Within r2SCAN+rVV10, Rb6H5Cl (space group C2/m, monoclinic) is found to have a calculated band gap of 3.73 eV.

HfAl2Sr3O8 (space group P-3m1, trigonal) was studied in r2SCAN shifted to the HSE06 gap, where its onset of direct absorption at 1 per μm equals 5.34 eV, its calculated onset above band gap equals 0.12 eV, its onset of direct absorption at 10 per μm equals 6.33 eV, its direct absorption at 589 nm equals 0.00 per μm and its efficiency of an ideal solar cell 0.5 μm thick by direct absorption equals 0.0 %.

CdRhZr4 (space group P4/mmm, tetragonal) was studied in r2SCAN, where its volume equals 20.9 Å³/atom.

Pd3MgB (space group P4/mbm, tetragonal) was studied in r2SCAN, where its volume equals 14.2 Å³/atom.

Cr5Rh (space group P4/mmm) was studied in r2SCAN, where its states at the Fermi level equals 0.69 per eV per atom.

europium iron arsenide (space group I4/mmm, tetragonal) was studied in r2SCAN (remark: metallic, and in good metals electrons carry most of the heat), where its bulk over shear modulus equals 1.83, its longitudinal sound speed equals 3.86 km/s, its transverse sound speed equals 2.17 km/s, its mean sound speed equals 2.41 km/s, its Debye temperature equals 269 K and its minimum lattice thermal conductivity equals 0.64 W/(m K).

Ta6VW (space group Cmmm) was studied in r2SCAN, where its field gradient Vzz (V) equals 0.90 ×10²¹ V/m², its field gradient's asymmetry (V) equals 0.20, its quadrupole coupling size (V) equals 1.13 MHz, its highest NQR line (V) equals 0.241 MHz, its field gradient Vzz (W) equals 1.94 ×10²¹ V/m² and its field gradient's asymmetry (W) equals 0.85.

Within r2SCAN, Al3Zn2Zr3 (space group Cmcm, orthorhombic) is found to have a volume of 18.1 Å³/atom.